Simulation summary

## tetragonal ordered Cd0.5Hg0.5S [No. 115]
DFT (PBEsol) results
unit cell dimension a: 4.150 Å
unit-cell parameter c: 5.842 Å
volumetric mass density: 6.223 g/cc
mean nearest-neighbor separation: 2.532 Å
shortest Cd–neighbor distance in the first coordination shell: 2.527 Å
distance from Cd to its farthest first-shell neighbor: 2.527 Å